First-principles data

[r2SCAN meta-GGA] Al5Co4Rh in P4/mmm: slope of ln(magnetic moment) vs. ln(volume) = 3.32, modulus of hydrostatic compression = 188 GPa